First-principles data

- Ru1 Sc1 Ti2 (space group Immm): r²SCAN ħω_p (intraband, unscreened) 3.52 eV, smallest principal value of unscreened ħω_p 3.18 eV, energy of the lowest plasmon mode 9.20 eV, absorptance averaged over the solar spectrum in the opaque limit 44 %, luminous transmittance of a 10 nm thick film 16 %, hyperbolic bandwidth 0.00 eV
- LaYPd4Ga2 (space group Pmc21): r²SCAN lanthanum 5d occupation number per atom 2.1, normalized first moment of the occupied La 5d projected density of states about E_F -2.58 eV, lanthanum 4f occupation number per atom 0.2, normalized first moment of the occupied La 4f projected density of states about E_F -2.16 eV, yttrium 4d occupation number per atom 1.8, normalized first moment of the occupied Y 4d projected density of states about E_F -2.53 eV
- Ni1 Sc2 Sn2 (space group C2/m): r²SCAN Bader partial charge averaged over Sc sites 1.50 e, Bader partial charge averaged over Ni sites -0.97 e, Bader partial charge averaged over Sn sites -1.01 e
- Na3 O6 Sc1 Y2 (space group C2/m): r²SCAN convex hull distance ΔE_hull 20 meV per atom, energy of cohesion 5.76 eV/atom, ρ 4.10 g/cc